DFT results

At the r2SCAN level, Sn on the In site paired with a vacant P site in indium monophosphide (charge +2, atom: Sn with 3 P at 2.60 to 2.61 Å, part of the defect) shows a Bader charge of Sn (ground state) of 0.57 e. According to r2SCAN, Sn migration by the interstitial mechanism in NiSi2 (space group Fm-3m) has a Bader charge of Sn (in the lowest state) of 0.56 e, a magnetic moment of Sn (in the lowest state) of 0 μB, a relaxation volume (in the lowest state) of 30.1 Å³, a shortest Sn-Ni distance (in the lowest state) of 2.49 Å and a shortest Sn-Si distance (in the lowest state) of 2.76 Å. At the r2SCAN level, F on the O site paired with a vacant O site in tetragonal tin(II) oxide (charge state +1) shows a Bader charge of Sn (mean over 2 atoms 1.8 Å from the defect's centre) of 0.92 e, a Bader charge of O (mean over 2 atoms 2.9 Å from the defect's centre) of -1.31 e, a Bader charge of O (mean over 2 atoms 3.1 Å from the defect's centre) of -1.31 e, a Bader charge of Sn (mean over 2 atoms 3.3 Å from the defect's centre, the lower in value of 2 sorts there) of 1.07 e, a Bader charge of Sn (mean over 2 atoms 3.3 Å from the defect's centre, the higher in value of 2 sorts there) of 1.33 e and a Bader charge of O (one atom 4.0 Å from the defect's centre) of -1.31 e. According to r2SCAN, Sn on the vanadium site in hexagonal vanadium(III) nitride (space group No. 187) has a Bader charge of Sn of 1.74 e, a magnetic moment of Sn of 0 μB, a relaxation volume of 8.2 Å³, a shortest Sn-N distance of 2.17 Å and a shortest Sn-V distance of 2.69 Å. At the r2SCAN level, an extra Sn atom in amorphous Ti38B25N37 (relaxed from the largest voids, mean over sites) (remark: a learned potential made the glass) shows a Bader charge of Sn (at rest) of 0.22 e, a Bader volume of Sn (at rest) of 21.3 Å³, a magnetic moment of Sn (at rest) of 0 μB and a distance from Sn to its nearest atom (at rest) of 2.24 Å. According to r2SCAN on r2SCAN+rVV10 geometries, a surface Sn atom (bonded to 6 O, and to Zn of the adsorbate; 2.1 Å below the adsorbate-free surface's top heavy atom) beside the adsorbed product of the step O-H* + O-ZnEt* → (O)2Zn* + C2H6 (earlier: ZnEt2 binds at O-H and loses Et as C2H6) on hydroxylated rutile SnO2(110), with 4.7 terminal OH and 4.7 bridging OH per nm² (coverage 0.78 per nm²) (remark: the product may have lower forms) has a Bader charge of Sn (ground state) of 2.53 e and a Bader charge of Sn (with the core hole, counting its charge) of 2.85 e. According to r2SCAN, (111) cleavage through a layer of substitutional Sn on Ge sites in cubic germanium (space group No. 227) (Sn coverage 1.79 atoms nm⁻² or 1 per 4 primitive 1×1 cells, no net cell charge, cleavage through a 2.46 Å interlayer gap, Sn on the relaxed free surface after separation) has a Bader charge of Sn of 0.34 e, a shortest Sn-Ge distance of 2.694 Å and a height of Sn above the outermost host atom of 0.29 Å. According to r2SCAN, Sn at an Ta site in a-Ir45Ta55 (unweighted average over sites) (remark: a learned potential made the glass) has a Bader charge of Sn of -0.01 e, a Bader volume of Sn of 17.1 Å³, a magnetic moment of Sn of 0 μB and a distance from Sn to its nearest atom of 2.67 Å.